Calculated properties

When an O atom (bonded to 1 In, 1 Ga and 2 Zn; to 1 In and 2 Zn without the defect; 3.60 Å from the defect) at interstitial H (charge +1; as a hydroxyl; nearest metals Ga at 2.3 Å, Ga at 2.7 Å, In at 2.8 Å, Zn at 2.9 Å and In at 3.0 Å) in amorphous InGaZnO4 (cooled at 3 K/ps) is calculated with HSE06 on r2SCAN geometries (remark: such values missed their lab check; a learned potential made the glass; includes a lasting rearrangement of the glass), the quadrupole coupling C_Q of ¹⁷O is 2.34 MHz.